adsorbate-free buckled-dimer Ge(100)-p(2×2) surface, recoil ejection of Ge from the surface, kick 25° from the outward normal at a random open azimuth to the Ge atom, which has 3 Ge-Ge bonds to the surface and is outermost, 1.28 nm² cell at 0 K, one trajectory after a recoil of 6.147 eV | r2SCAN molecular dynamics | force on germanium directed back towards the surface at 14.36 fs: 2.42 eV/Å | force on germanium directed back towards the surface at 32.57 fs: 2.99 eV/Å | force on germanium directed back towards the surface at 52.31 fs: 1.96 eV/Å | force on germanium directed back towards the surface at 81.89 fs: 1.09 eV/Å | force on germanium directed back towards the surface at 118.94 fs: 0.66 eV/Å | force on germanium directed back towards the surface at 172.85 fs: 0.29 eV/Å